DFT results

We ran r²SCAN+D3(BJ) on a neutral vacant O site (Va(O)) (5-fold site) in SrTcO3 [Imma] (30-atom supercell, elemental reference states) and found that its defect formation enthalpy ΔH_f is 4.18 eV.